ensemble Monte Carlo (on r2SCAN's valleys corrected by HSE06) run on Cu2HgSiS4 [Pmn21] finished: drop in electron drift velocity from its peak to its value at twice the peak field = 22 %, peak drift velocity v_p of electrons = 1.39 10⁷ cm/s, field required for 90% of maximum electron velocity = 37 kV/cm, longitudinal electron mobility (∥ E, Monte Carlo) = 450 cm² V⁻¹ s⁻¹, field E_peak of maximum electron drift velocity = 53 kV/cm, average energy per electron in an electric field of 100 kV/cm = 0.421 eV
ensemble Monte Carlo (on r2SCAN's valleys corrected by HSE06) run on chalcopyrite copper aluminum disulfide finished: drop in electron drift velocity from its peak to its value at twice the peak field = 9 %, peak drift velocity v_p of electrons = 1.18 10⁷ cm/s, field required for 90% of maximum electron velocity = 59 kV/cm, longitudinal electron mobility (∥ E, Monte Carlo) = 430 cm² V⁻¹ s⁻¹, average energy per electron in an electric field of 100 kV/cm = 0.141 eV, transient electron drift velocity averaged over the initial 50 nm at 100 kV/cm = 1.23 10⁷ cm/s
ensemble Monte Carlo (on r2SCAN's valleys corrected by HSE06) run on InNbO4 [P2/c] (remark: with couplings borrowed from higher states) finished: drop in electron drift velocity from its peak to its value at twice the peak field = 8 %, peak drift velocity v_p of electrons = 0.63 10⁷ cm/s, field required for 90% of maximum electron velocity = 410 kV/cm, longitudinal electron mobility (∥ E, Monte Carlo) = 32 cm² V⁻¹ s⁻¹, average energy per electron in an electric field of 300 kV/cm = 0.065 eV, transient electron drift velocity averaged over the initial 50 nm at 300 kV/cm = 0.50 10⁷ cm/s
ensemble Monte Carlo (on r2SCAN's valleys corrected by HSE06) run on CaBi2Se4 (calcium bismuth selenide) [R-3m] finished: drop in electron drift velocity from its peak to its value at twice the peak field = 22 %, peak drift velocity v_p of electrons = 0.70 10⁷ cm/s, field required for 90% of maximum electron velocity = 54 kV/cm, longitudinal electron mobility (∥ E, Monte Carlo) = 160 cm² V⁻¹ s⁻¹, field E_peak of maximum electron drift velocity = 81 kV/cm, average energy per electron in an electric field of 100 kV/cm = 0.185 eV
ensemble Monte Carlo (on r2SCAN's valleys corrected by HSE06) run on Be2Ge2AsP3 [C2] finished: drop in electron drift velocity from its peak to its value at twice the peak field = 9 %, peak drift velocity v_p of electrons = 1.091 10⁷ cm/s, field required for 90% of maximum electron velocity = 37 kV/cm, longitudinal electron mobility (∥ E, Monte Carlo) = 660 cm² V⁻¹ s⁻¹, average energy per electron in an electric field of 100 kV/cm = 0.219 eV, transient electron drift velocity averaged over the initial 50 nm at 100 kV/cm = 1.31 10⁷ cm/s
ensemble Monte Carlo (on r2SCAN's valleys corrected by HSE06) run on GaAl2N3 (gallium aluminum nitride) [Cm] finished: drop in electron drift velocity from its peak to its value at twice the peak field = 31 %, peak drift velocity v_p of electrons = 2.74 10⁷ cm/s, field required for 90% of maximum electron velocity = 230 kV/cm, longitudinal electron mobility (∥ E, Monte Carlo) = 1400 cm² V⁻¹ s⁻¹, field E_peak of maximum electron drift velocity = 340 kV/cm, average energy per electron in an electric field of 300 kV/cm = 0.295 eV
ensemble Monte Carlo (on r2SCAN's valleys corrected by HSE06) run on ZnBeSe2 [I-42d] finished: drop in electron drift velocity from its peak to its value at twice the peak field = 13 %, peak drift velocity v_p of electrons = 1.32 10⁷ cm/s, field required for 90% of maximum electron velocity = 67 kV/cm, longitudinal electron mobility (∥ E, Monte Carlo) = 280 cm² V⁻¹ s⁻¹, average energy per electron in an electric field of 20 kV/cm = 0.045 eV, transient electron drift velocity averaged over the initial 50 nm at 20 kV/cm = 0.44 10⁷ cm/s
ensemble Monte Carlo (on r2SCAN's valleys corrected by HSE06) run on Cu2ZnSiSe3S [Cm] finished: drop in electron drift velocity from its peak to its value at twice the peak field = 14 %, peak drift velocity v_p of electrons = 1.48 10⁷ cm/s, field required for 90% of maximum electron velocity = 19 kV/cm, longitudinal electron mobility (∥ E, Monte Carlo) = 1000 cm² V⁻¹ s⁻¹, average energy per electron in an electric field of 20 kV/cm = 0.113 eV, transient electron drift velocity averaged over the initial 50 nm at 20 kV/cm = 1.10 10⁷ cm/s
ensemble Monte Carlo (on r2SCAN's valleys corrected by HSE06) run on Mg2Cd2Te3Se [C2] finished: drop in electron drift velocity from its peak to its value at twice the peak field = 31 %, peak drift velocity v_p of electrons = 1.43 10⁷ cm/s, field required for 90% of maximum electron velocity = 29 kV/cm, longitudinal electron mobility (∥ E, Monte Carlo) = 520 cm² V⁻¹ s⁻¹, field E_peak of maximum electron drift velocity = 38 kV/cm, average energy per electron in an electric field of 100 kV/cm = 0.770 eV
ensemble Monte Carlo (on r2SCAN's valleys corrected by HSE06) run on AgZn2AlS4 (silver zinc aluminum sulfide) [I-42m] finished: drop in electron drift velocity from its peak to its value at twice the peak field = 35 %, peak drift velocity v_p of electrons = 1.78 10⁷ cm/s, transient electron drift velocity averaged over the initial 50 nm at 100 kV/cm = 1.90 10⁷ cm/s, electron v_d (100 kV/cm) = 1.67 10⁷ cm/s
ensemble Monte Carlo (on r2SCAN's valleys corrected by HSE06) run on MgZn2S3 (magnesium zinc sulfide) [Cmc21] finished: drop in electron drift velocity from its peak to its value at twice the peak field = 38 %, peak drift velocity v_p of electrons = 1.83 10⁷ cm/s, field required for 90% of maximum electron velocity = 73 kV/cm, longitudinal electron mobility (∥ E, Monte Carlo) = 400 cm² V⁻¹ s⁻¹, field E_peak of maximum electron drift velocity = 95 kV/cm, average energy per electron in an electric field of 100 kV/cm = 0.365 eV
ensemble Monte Carlo (on r2SCAN's valleys corrected by HSE06) run on BaYCuSe3 (barium yttrium copper selenide) [Cmcm] finished: drop in electron drift velocity from its peak to its value at twice the peak field = 29 %, peak drift velocity v_p of electrons = 0.95 10⁷ cm/s, field required for 90% of maximum electron velocity = 94 kV/cm, longitudinal electron mobility (∥ E, Monte Carlo) = 91 cm² V⁻¹ s⁻¹, field E_peak of maximum electron drift velocity = 120 kV/cm, average energy per electron in an electric field of 100 kV/cm = 0.254 eV
ensemble Monte Carlo (on r2SCAN's valleys corrected by HSE06) run on OsAsP [P2/m] finished: drop in electron drift velocity from its peak to its value at twice the peak field = 16 %, peak drift velocity v_p of electrons = 0.94 10⁷ cm/s, field required for 90% of maximum electron velocity = 75 kV/cm, longitudinal electron mobility (∥ E, Monte Carlo) = 200 cm² V⁻¹ s⁻¹, average energy per electron in an electric field of 100 kV/cm = 0.138 eV, transient electron drift velocity averaged over the initial 50 nm at 100 kV/cm = 0.97 10⁷ cm/s
ensemble Monte Carlo (on r2SCAN's valleys corrected by HSE06) run on Cu2BeGeS4 [I-42m] finished: drop in electron drift velocity from its peak to its value at twice the peak field = 8 %, peak drift velocity v_p of electrons = 0.97 10⁷ cm/s, field required for 90% of maximum electron velocity = 99 kV/cm, longitudinal electron mobility (∥ E, Monte Carlo) = 240 cm² V⁻¹ s⁻¹, average energy per electron in an electric field of 100 kV/cm = 0.079 eV, transient electron drift velocity averaged over the initial 50 nm at 100 kV/cm = 0.86 10⁷ cm/s
ensemble Monte Carlo (on r2SCAN's valleys corrected by HSE06) run on AgZn2GaSe4 (silver zinc gallium selenide) [I-42m] finished: drop in electron drift velocity from its peak to its value at twice the peak field = 35 %, peak drift velocity v_p of electrons = 1.84 10⁷ cm/s, field required for 90% of maximum electron velocity = 18 kV/cm, longitudinal electron mobility (∥ E, Monte Carlo) = 1100 cm² V⁻¹ s⁻¹, field E_peak of maximum electron drift velocity = 23 kV/cm, average energy per electron in an electric field of 100 kV/cm = 1.122 eV
ensemble Monte Carlo (on r2SCAN's valleys corrected by HSE06) run on MgHgCd2Se4 [I-42m] finished: drop in electron drift velocity from its peak to its value at twice the peak field = 31 %, peak drift velocity v_p of electrons = 1.68 10⁷ cm/s, field required for 90% of maximum electron velocity = 24 kV/cm, longitudinal electron mobility (∥ E, Monte Carlo) = 660 cm² V⁻¹ s⁻¹, field E_peak of maximum electron drift velocity = 31 kV/cm, average energy per electron in an electric field of 100 kV/cm = 1.116 eV
ensemble Monte Carlo (on r2SCAN's valleys corrected by HSE06) run on tetragonal silver thiogallate finished: drop in electron drift velocity from its peak to its value at twice the peak field = 36 %, peak drift velocity v_p of electrons = 1.942 10⁷ cm/s, field required for 90% of maximum electron velocity = 39 kV/cm, longitudinal electron mobility (∥ E, Monte Carlo) = 700 cm² V⁻¹ s⁻¹, field E_peak of maximum electron drift velocity = 52 kV/cm, average energy per electron in an electric field of 100 kV/cm = 0.846 eV
ensemble Monte Carlo (on r2SCAN's valleys corrected by HSE06) run on silver(III) oxide [Fdd2] finished: drop in electron drift velocity from its peak to its value at twice the peak field = 9 %, peak drift velocity v_p of electrons = 0.72 10⁷ cm/s, field required for 90% of maximum electron velocity = 140 kV/cm, longitudinal electron mobility (∥ E, Monte Carlo) = 150 cm² V⁻¹ s⁻¹, average energy per electron in an electric field of 20 kV/cm = 0.045 eV, transient electron drift velocity averaged over the initial 50 nm at 20 kV/cm = 0.22 10⁷ cm/s
ensemble Monte Carlo (on r2SCAN's valleys corrected by HSE06) run on CuGaSeS [I212121] finished: drop in electron drift velocity from its peak to its value at twice the peak field = 30 %, peak drift velocity v_p of electrons = 1.77 10⁷ cm/s, field required for 90% of maximum electron velocity = 17 kV/cm, longitudinal electron mobility (∥ E, Monte Carlo) = 1400 cm² V⁻¹ s⁻¹, field E_peak of maximum electron drift velocity = 25 kV/cm, average energy per electron in an electric field of 100 kV/cm = 0.763 eV
ensemble Monte Carlo (on r2SCAN's valleys corrected by HSE06) run on sulvanite-type copper niobium sulfide finished: drop in electron drift velocity from its peak to its value at twice the peak field = 6 %, peak drift velocity v_p of electrons = 0.39 10⁷ cm/s, field required for 90% of maximum electron velocity = 91 kV/cm, longitudinal electron mobility (∥ E, Monte Carlo) = 100 cm² V⁻¹ s⁻¹, average energy per electron in an electric field of 100 kV/cm = 0.080 eV, transient electron drift velocity averaged over the initial 50 nm at 100 kV/cm = 0.36 10⁷ cm/s
ensemble Monte Carlo (on r2SCAN's valleys corrected by HSE06) run on Cu3TaSe2S2 [Cmm2] finished: drop in electron drift velocity from its peak to its value at twice the peak field = 11 %, peak drift velocity v_p of electrons = 0.37 10⁷ cm/s, field required for 90% of maximum electron velocity = 94 kV/cm, longitudinal electron mobility (∥ E, Monte Carlo) = 75 cm² V⁻¹ s⁻¹, average energy per electron in an electric field of 100 kV/cm = 0.083 eV, transient electron drift velocity averaged over the initial 50 nm at 100 kV/cm = 0.35 10⁷ cm/s
ensemble Monte Carlo (on r2SCAN's valleys corrected by HSE06) run on GaSiS3 [P-31m] (remark: with couplings borrowed from higher states) finished: drop in electron drift velocity from its peak to its value at twice the peak field = 11 %, peak drift velocity v_p of electrons = 0.82 10⁷ cm/s, field required for 90% of maximum electron velocity = 230 kV/cm, longitudinal electron mobility (∥ E, Monte Carlo) = 54 cm² V⁻¹ s⁻¹, average energy per electron in an electric field of 100 kV/cm = 0.051 eV, transient electron drift velocity averaged over the initial 50 nm at 100 kV/cm = 0.43 10⁷ cm/s
ensemble Monte Carlo (on r2SCAN's valleys corrected by HSE06) run on stannite CZTS finished: drop in electron drift velocity from its peak to its value at twice the peak field = 20 %, peak drift velocity v_p of electrons = 1.47 10⁷ cm/s, field required for 90% of maximum electron velocity = 17 kV/cm, longitudinal electron mobility (∥ E, Monte Carlo) = 1400 cm² V⁻¹ s⁻¹, field E_peak of maximum electron drift velocity = 25 kV/cm, average energy per electron in an electric field of 100 kV/cm = 0.424 eV
ensemble Monte Carlo (on r2SCAN's valleys corrected by HSE06) run on Zn4TeSe3 [R3m] finished: drop in electron drift velocity from its peak to its value at twice the peak field = 29 %, peak drift velocity v_p of electrons = 1.69 10⁷ cm/s, field required for 90% of maximum electron velocity = 20 kV/cm, longitudinal electron mobility (∥ E, Monte Carlo) = 950 cm² V⁻¹ s⁻¹, field E_peak of maximum electron drift velocity = 26 kV/cm, average energy per electron in an electric field of 100 kV/cm = 1.161 eV
ensemble Monte Carlo (on r2SCAN's valleys corrected by HSE06) run on chalcopyrite lithium aluminum telluride finished: drop in electron drift velocity from its peak to its value at twice the peak field = 13 %, peak drift velocity v_p of electrons = 0.66 10⁷ cm/s, field required for 90% of maximum electron velocity = 82 kV/cm, longitudinal electron mobility (∥ E, Monte Carlo) = 150 cm² V⁻¹ s⁻¹, average energy per electron in an electric field of 100 kV/cm = 0.109 eV, transient electron drift velocity averaged over the initial 50 nm at 100 kV/cm = 0.64 10⁷ cm/s
ensemble Monte Carlo (on r2SCAN's valleys corrected by HSE06) run on kesterite Ag2ZnGeS4 finished: drop in electron drift velocity from its peak to its value at twice the peak field = 27 %, peak drift velocity v_p of electrons = 1.66 10⁷ cm/s, field required for 90% of maximum electron velocity = 37 kV/cm, longitudinal electron mobility (∥ E, Monte Carlo) = 590 cm² V⁻¹ s⁻¹, field E_peak of maximum electron drift velocity = 51 kV/cm, average energy per electron in an electric field of 100 kV/cm = 0.490 eV
ensemble Monte Carlo (on r2SCAN's valleys corrected by HSE06) run on AuIn3O6 (gold indium oxide) [P-1] finished: drop in electron drift velocity from its peak to its value at twice the peak field = 46 %, peak drift velocity v_p of electrons = 1.97 10⁷ cm/s, field required for 90% of maximum electron velocity = 120 kV/cm, longitudinal electron mobility (∥ E, Monte Carlo) = 300 cm² V⁻¹ s⁻¹, field E_peak of maximum electron drift velocity = 160 kV/cm, average energy per electron in an electric field of 300 kV/cm = 0.588 eV
ensemble Monte Carlo (on r2SCAN's valleys corrected by HSE06) run on KAlTe2 (potassium aluminum telluride) [I4/mcm] finished: drop in electron drift velocity from its peak to its value at twice the peak field = 22 %, peak drift velocity v_p of electrons = 0.97 10⁷ cm/s, field required for 90% of maximum electron velocity = 62 kV/cm, longitudinal electron mobility (∥ E, Monte Carlo) = 180 cm² V⁻¹ s⁻¹, field E_peak of maximum electron drift velocity = 86 kV/cm, average energy per electron in an electric field of 100 kV/cm = 0.238 eV
ensemble Monte Carlo (on r2SCAN's valleys corrected by HSE06) run on chalcopyrite ZnSiAs2 [I-42d] finished: drop in electron drift velocity from its peak to its value at twice the peak field = 8 %, peak drift velocity v_p of electrons = 0.78 10⁷ cm/s, field required for 90% of maximum electron velocity = 59 kV/cm, longitudinal electron mobility (∥ E, Monte Carlo) = 260 cm² V⁻¹ s⁻¹, average energy per electron in an electric field of 100 kV/cm = 0.239 eV, transient electron drift velocity averaged over the initial 50 nm at 100 kV/cm = 0.91 10⁷ cm/s
ensemble Monte Carlo (on r2SCAN's valleys corrected by HSE06) run on HgAl2Te4 [I-4] finished: drop in electron drift velocity from its peak to its value at twice the peak field = 13 %, peak drift velocity v_p of electrons = 0.85 10⁷ cm/s, field required for 90% of maximum electron velocity = 44 kV/cm, longitudinal electron mobility (∥ E, Monte Carlo) = 250 cm² V⁻¹ s⁻¹, average energy per electron in an electric field of 100 kV/cm = 0.278 eV, transient electron drift velocity averaged over the initial 50 nm at 100 kV/cm = 1.10 10⁷ cm/s
ensemble Monte Carlo (on r2SCAN's valleys corrected by HSE06) run on Sr2Zn3As2O2 [I4/mmm] (remark: with imaginary phonons left out) finished: drop in electron drift velocity from its peak to its value at twice the peak field = 30 %, peak drift velocity v_p of electrons = 1.66 10⁷ cm/s, field required for 90% of maximum electron velocity = 77 kV/cm, longitudinal electron mobility (∥ E, Monte Carlo) = 260 cm² V⁻¹ s⁻¹, field E_peak of maximum electron drift velocity = 100 kV/cm, average energy per electron in an electric field of 20 kV/cm = 0.045 eV
ensemble Monte Carlo (on r2SCAN's valleys corrected by HSE06) run on K4CdAs2 (potassium cadmium arsenide) [R-3m] finished: drop in electron drift velocity from its peak to its value at twice the peak field = 30 %, peak drift velocity v_p of electrons = 0.86 10⁷ cm/s, field required for 90% of maximum electron velocity = 40 kV/cm, longitudinal electron mobility (∥ E, Monte Carlo) = 170 cm² V⁻¹ s⁻¹, field E_peak of maximum electron drift velocity = 52 kV/cm, average energy per electron in an electric field of 100 kV/cm = 0.627 eV